We ran PBEsol on Bi diffusion in Rh (bulk) (remark: the same calculation in r2SCAN missed its lab check) and found that its migration energy of the Bi–vacancy pair on Rh sites is 2.11 eV.